Computed values

crystal & space group & case & theory & remark & result \\
\hline
wurtzite GaN & P63mc & Mg on Ga's site next to a vacancy of Ga, charge -1, spin 3/2, about C1 symmetry, nucleus: Ga with 4 N at 1.89 to 1.96 Å, 1.89 Å from the atom with the most spin & HSE06 hybrid DFT & - & nuclear quadrupole coupling constant (NQCC) of gallium-69 -12.1 MHz; EFG asymmetry parameter η 0.89; spin-up minus spin-down electron count in the atom's Voronoi cell -0.002 electrons; integrated s spin density inside the atomic PAW sphere -0.006 electrons; p-projected spin magnetization within the atom's PAW sphere -0.010 electrons; integrated d spin density inside the atomic PAW sphere 0.011 electrons \\
monoclinic Ga2O3 & - & N-on-O substitution next to a N-on-O substitution (N_O–N_O), charge +1, spin 1/2, on the O site with 3 Ga at a mean 1.87 Å and the O site with 3 Ga at a mean 1.87 Å, about C2h symmetry, nucleus: Ga with 5 O at 1.90 to 2.08 Å and 1 N at 2.30 Å, 2.3 Å from the atom with the most spin, mean of 2 alike & PBEsol on HSE06 geometries & this charge is never the stable one & nuclear quadrupole coupling constant (NQCC) of gallium-69 17.1 MHz; spin-up minus spin-down electron count in the atom's Voronoi cell 0.030 electrons \\